Calculated properties

the reaction Co(CH3CH(CH2)CH3)Cl* → Co(CH3C(CH2)CH3)Cl* + H* on Al/Co-terminated CoAl(110) was studied in r2SCAN+rVV10//rev-vdW-DF2 (remark: this method puts whole depositions too far uphill; the energy of spin polarization is rev-vdW-DF2's; the program warned about an electronic state; the slab's lower magnetic state isn't used), where its reaction energy (each species adsorbed separately) equals -0.88 eV.
Within HISS, C_{i} in α-quartz silica (P3221) (spin state with total moment 1 μB for defect charge +1 and 0 μB for defect charge 0) (remark: one charge is never the lowest (negative U); the same atoms are lower as another defect; such values missed their lab check) is found to have a vertical emission energy if radiative (electron capture at charge +1) of 4.41 eV, a vertical photoionization energy (electron release from charge 0) of 7.08 eV, a vertical emission energy if radiative (hole capture at charge 0) of 1.89 eV and a vertical photoionization energy (hole release from charge +1) of 4.56 eV.
Within DFT-r2SCAN, a dangling bond on a Si atom back-bonded to three Si, near the interface between SiO2 and Si-strained Si0.75Ge0.25(001) (0.8 Å into the Si0.75Ge0.25 from interface 2, total charge +1, reaction: Si-H + H on an anion → bare Si + H2) (remark: one path at one site in one model; the H2 is bound to the site; the reactants have a lower arrangement; the same calculation in HSE06 missed its lab check) is found to have a forward barrier of 0.17 eV and a reaction energy (final less initial state) of -0.06 eV.
HfRh3B (Pm-3m) (r2SCAN structure) was studied in DFT-HSE06 (remark: its Fermi surface is small, so slight doping could change this greatly; it has a gap, or nearly one, in some functional, so may be no metal), where its ballistic conductance per area (across the (001) plane) equals 0.0101 ×10¹⁵ S/m², its ballistic conductance per area (across the (110) plane) equals 0.00990 ×10¹⁵ S/m² and its ballistic conductance per area (across the (111) plane) equals 0.00983 ×10¹⁵ S/m².
Within rev-vdW-DF2, a SiH3SiH2 surface species on the silicon termination of C54-TiSi2(111) with CH3CH(CH3)O preadsorbed at an areal density of 4.4 nm⁻² (periodic surface cell of 1.36 square nanometres) (remark: the surface itself rearranges; the layer rearranges into a higher form than its reference, and a lower one may exist; an adsorbed state may be short-lived; the layer has a lower arrangement that the search missed; the search may have missed a lower arrangement of the layer) is found to have a shortest bond from adsorbate Si to surface Si of 2.40 Å, a Si-H bond length within the adsorbate of 1.50 Å and a Si-Si bond length within the adsorbate of 2.38 Å.
The reaction P=O + NH3 → P(NH2)-OH of one molecule with one P=O bond in BPSG with an atomic ratio B:P:Si = 3:2:14 (modeled as Si28B6P4O75) (at one 1.46 Å bond picked for a low product, with the attacked P bonded to 4 O, and the double bond's O to 1 P) was studied in rev-vdW-DF2 on r2SCAN+rVV10 geometries (remark: barely checked against measurements; the glass is a bond-switching model; probably about 0.2 eV too low, to judge by coupled cluster on molecules), where its transition-state energy (relative to the free gas and the empty glass) equals 2.01 eV.
the gas-phase dissociative electron attachment e⁻ + Nb(NH2)3 → Nb(NH2)2 + NH2⁻ was studied in ωB97M-V//ωB97X-D3(BJ) (remark: not checked against measurements), where its thermochemical threshold energy at 0 K equals 3.24 eV.
Within PBE0-D3(BJ)//ωB97X-D3(BJ), the gas-phase abstraction Ru(cymene)(tmm) + OH → Ru(cyclo[C(C(CH3)2)CHCHC(CH3)CHCH])(tmm) + H2O (cymene: p-cymene, tmm: trimethylenemethane) (remark: the same calculation in ωB97M-V missed its lab check on transition metals' reaction enthalpies) is found to have a reaction enthalpy at 298 K of -131.2 kJ/mol.